Simulation summary

ScPd3Cu2 [Cmmm] by DFT-r2SCAN => imaginary part of the interband dielectric function at 0.5 eV 89, imaginary part of the interband dielectric function at 0.75 eV 51, imaginary part of the interband dielectric function at 1 eV 37, imaginary part of the interband dielectric function at 1.25 eV 29, imaginary part of the interband dielectric function at 1.5 eV 25, imaginary part of the interband dielectric function at 2 eV 21
MgPd2PtB [P4/mmm] by DFT-r2SCAN => Pd 4d projected DOS at the Fermi level (states/eV per Pd atom) 0.40, Pt 5d projected DOS at the Fermi level (states/eV per Pt atom) 0.37, B 2p projected DOS at the Fermi level (states/eV per B atom) 0.55
Ag5Zn [R32] by DFT-r2SCAN => ε′(633 nm) -22, Im(ε) at 633 nm 5.3
Li2In [Cmcm] by DFT-r2SCAN => In 5s projected DOS at the Fermi level (states/eV per In atom) 0.035, In 5p projected DOS at the Fermi level (states/eV per In atom) 0.59
CaLaNi2P2 [P-3m1] by DFT-r2SCAN => mean energy of the filled phosphorus 3p states measured from the Fermi level -3.39 eV
Cs2ZnSn [Cmcm] by DFT-r2SCAN => per-atom electron population of the occupied Cs(5p) states 6.0, normalized first moment of the occupied Cs 5p projected density of states about the VBM -10.26 eV, per-atom electron population of the occupied Zn(3d) states 10, normalized first moment of the occupied Zn 3d projected density of states about the VBM -7.11 eV, per-atom electron population of the occupied Sn(5s) states 1.7, normalized first moment of the occupied Sn 5s projected density of states about the VBM -6.45 eV
AgFe2Mo3O12 [P-1] by r2SCAN+U shifted to the HSE06 gap => long-wavelength refractive index 2.21, ε∞ 4.90, n at 589 nm 2.21, birefringence Δn at long wavelengths 0.117, Δn at 589 nm 0.169, direct absorption edge (α = 1 μm⁻¹) 1.23 eV
BaCaZn10 [Pmmm] by DFT-r2SCAN => per-atom electron population of the occupied Ba(5p) states 6.0, mean energy of the filled barium 5p states measured from the Fermi level -13.42 eV, per-atom electron population of the occupied Zn(3d) states 10, mean energy of the filled zinc 3d states measured from the Fermi level -7.57 eV
Ga2GeS4 [Cccm] by DFT-r2SCAN => electric field gradient Vzz at Ge -2.00 ×10²¹ V/m², EFG asymmetry parameter η at the Ge site 0.74, magnitude of the Ge quadrupole coupling constant 9.48 MHz, position of the highest-frequency peak in the germanium NQR spectrum 1.51 MHz, electric field gradient Vzz at Ga -3.72 ×10²¹ V/m², EFG asymmetry parameter η at the Ga site 0.59
A-site-ordered perovskite YbCu3Mn4O12 by r2SCAN+U => Yb-projected spin moment magnitude from a calculation with spin-orbit coupling 0.70 μ_B, Cu-projected spin moment magnitude from a calculation with spin-orbit coupling 0.67 μ_B, Mn-projected spin moment magnitude from a calculation with spin-orbit coupling 2.85 μ_B, total spin magnetic moment with spin-orbit coupling 11.09 μB per formula unit
C20H26FNO2 [P1] by r2SCAN+rVV10 => average Bader charge of C 0.19 e, average Bader charge of H 0.02 e, average Bader charge of O -1.18 e, average Bader charge of N -1.23 e, average Bader charge of F -0.65 e
Tl2MnCl3F [Immm] by r2SCAN+U+rVV10 shifted to the HSE06 gap => long-wavelength refractive index 2.01, ε∞ 4.06, n at 589 nm 2.08, birefringence Δn at long wavelengths 0.041, Δn at 589 nm 0.040, Abbe value 21